Within rev-vdW-DF2, neutral boron at an interstitial site in Cu₄PdNb (F4̄3m, no. 216) (24-atom cell, from the pure elements) (remark: doubtful: it includes the strain energy of another functional's geometry) is found to have a formation energy E_f of 1.7 eV.
Neutral hydrogen at an interstitial site in SnGaBa₂P (P1̄, no. 2) (30-atom cell, from the pure elements) was studied in HSE06 (remark: doubtful: it includes the strain energy of another functional's geometry), where its formation energy E_f equals 0.4 eV.
Within HSE06, a neutral B interstitial in MoSi (P4/nmm) (32-atom cell, Mo-rich) (remark: doubtful: it includes the strain energy of another functional's geometry) is found to have a formation energy E_f of 1.0 eV.
Within PET-OMat-S (machine-learned potential), the neutral tellurium vacancy (site 3 of 3) in ordered Mg₀.₂₅Hg₀.₇₅Te (Pmn2₁, no. 31) (32-atom cell, from the pure elements) is found to have a formation energy E_f of 1.3 eV.
The neutral iridium vacancy in Al₄NiRh₂Ir (R3̄m, no. 166) (32-atom cell, from the pure elements) was studied in r2SCAN, where its formation energy E_f equals 1.7 eV.
Within MACE-MPA-0 (machine-learned potential), the neutral oxygen vacancy (next to 1 Hf and 2 Ti) in Ti₂HfSiO₈ (Cmm2, no. 35) (48-atom cell, from the pure elements) is found to have a formation energy E_f of 4.5 eV.
Within PBEsol, neutral oxygen at an interstitial site in In₃Au₁₂Cr (P4/mmm, no. 123) (32-atom cell, from the pure elements) is found to have a formation energy E_f of 0.4 eV.
Neutral bismuth on the tellurium site in Bi₂La₃Te (Immm, no. 71) (30-atom cell, from the pure elements) was studied in PBEsol, where its formation energy E_f equals 1.1 eV.
Neutral antimony on the phosphorus site (site 4 of 4) in ordered GaP₀.₈Sb₀.₂ (Cm, no. 8) (30-atom cell, from the pure elements) was studied in SOGGA11, where its formation energy E_f equals 0.9 eV.
A neutral silver self-interstitial in ZnAgCaSi₂ (I4̄m2, no. 119) (25-atom cell, from the pure elements) was studied in r2SCAN-L (remark: doubtful: it includes the strain energy of another functional's geometry), where its formation energy E_f equals 2.6 eV.
A neutral H interstitial in Sn3Si5C2Ge6 (P1) (32-atom cell, from the pure elements) was studied in rMS-RPBEl (remark: doubtful: it includes the strain energy of another functional's geometry), where its formation energy E_f equals -0.8 eV.
Within BEEF-vdW, the neutral mercury vacancy (site 2 of 2) in Hg₂Cd₄SSe₅ (R3, no. 146) (24-atom cell, from the pure elements) (remark: doubtful: it includes the strain energy of another functional's geometry) is found to have a formation energy E_f of 1.7 eV.
Within r2SCAN, the neutral tin vacancy in Bi₂SnBa₂ (P4/mbm, no. 127) (30-atom cell, from the pure elements) is found to have a formation energy E_f of 0.1 eV.
Neutral oxygen at an interstitial site in AlCuAg₂Se₄ (I4̄, no. 82) (32-atom cell, from the pure elements) was studied in SOGGA (remark: doubtful: it includes the strain energy of another functional's geometry), where its formation energy E_f equals -1.2 eV.
Neutral hafnium on the silver site in AgRh₂Hf (P4/mmm, no. 123) (32-atom cell, from the pure elements) was studied in MACE-MPA-0 (machine-learned potential), where its formation energy E_f equals -1.8 eV.
Neutral palladium on the scandium site in Pd₂PtSc (P4/mmm, no. 123) (32-atom cell, from the pure elements) was studied in HSE06 (remark: doubtful: it includes the strain energy of another functional's geometry), where its formation energy E_f equals 4.4 eV.
Within PBEsol, the neutral chlorine vacancy in InCaO₂Cl (C2/m, no. 12) (30-atom cell, from the pure elements) is found to have a formation energy E_f of 3.8 eV.
Within PET-OMat-S (machine-learned potential), the neutral nickel vacancy (next to 4 Fe, 4 Ni and 4 Pt) in Ni₃Pt₂Fe₃ (Pmmm, no. 47) (32-atom cell, from the pure elements) is found to have a formation energy E_f of 1.5 eV.
Neutral selenium on the tellurium site (site 1 of 2) in MoWSSe₂Te (P3m1, no. 156) (48-atom cell, from the pure elements) was studied in MACE-MPA-0+D3(BJ) (machine-learned potential), where its formation energy E_f equals -1.1 eV.
A neutral oxygen self-interstitial in NbTiBa₂O₆ (P4/mmm, no. 123) (30-atom cell, from the pure elements) was studied in PBEsol (remark: doubtful: two programs disagree under PBEsol), where its formation energy E_f equals -0.4 eV.
Within MS0, neutral lithium at an interstitial site in VHfBr₆ (P3̄1m, no. 162) (24-atom cell, from the pure elements) (remark: doubtful: it includes the strain energy of another functional's geometry) is found to have a formation energy E_f of -1.2 eV.
The neutral zirconium vacancy (15-fold site) in AlZr₃S (Cmcm, no. 63) (30-atom cell, from the pure elements) was studied in r2SCAN+SOC (remark: doubtful: it includes the strain energy of another functional's geometry), where its formation energy E_f equals 2.8 eV.
Within r2SCAN, the neutral aluminum vacancy (next to 3 Al, 12 Co and 1 Nb) in Al₂Co₈MoNb (P3m1, no. 156) (36-atom cell, from the pure elements) is found to have a formation energy E_f of 2.7 eV.
Within PET-OMat-S (machine-learned potential), a neutral Al vacancy in Ga2AlSb3 (P63mc) (36-atom cell, from the pure elements) is found to have a formation energy E_f of 2.1 eV.
The neutral selenium vacancy in ZnFr₂Se₂ (Ibam, no. 72) (30-atom cell, from the pure elements) was studied in PET-MAD-S 1.6+D3(BJ) (machine-learned potential), where its formation energy E_f equals 3.6 eV.
The neutral lead vacancy (site 2 of 2) in SnPb₂MgTe₄ (P2/m, no. 10) (32-atom cell, from the pure elements) was studied in PBEsol (remark: doubtful), where its formation energy E_f equals 1.1 eV.
Within r2SCAN, the neutral indium vacancy (site 4 of 5) in GaIn₅As₃Sb₃ (Cm, no. 8) (36-atom cell, from the pure elements) is found to have a formation energy E_f of 2.9 eV.
Within PBEsol, the neutral beryllium vacancy in CdBeSSe (P3m1, no. 156) (36-atom cell, from the pure elements) is found to have a formation energy E_f of 1.8 eV.
Within MACE-MPA-0+D3(BJ) (machine-learned potential), the neutral nitrogen vacancy (site 1 of 3) in GaIn₂N₃ (P4̄m2, no. 115) (48-atom cell, from the pure elements) is found to have a formation energy E_f of 2.0 eV.
Within SCAN+rVV10, a neutral As-on-Sb antisite (next to 4 In) in InAlAsSb (P3m1) (32-atom cell, from the pure elements) (remark: doubtful: it includes the strain energy of another functional's geometry) is found to have a formation energy E_f of -0.4 eV.
Within SOGGA11, neutral lithium at an interstitial site in Pt₅S₃Se₆Te (P3m1, no. 156) (45-atom cell, from the pure elements) (remark: doubtful: it includes the strain energy of another functional's geometry) is found to have a formation energy E_f of -2.3 eV.
The neutral magnesium vacancy in ZnMgSiO₄ (Pmc2₁, no. 26) (28-atom cell, from the pure elements) was studied in r2SCAN+D3(BJ), where its formation energy E_f equals 7.9 eV.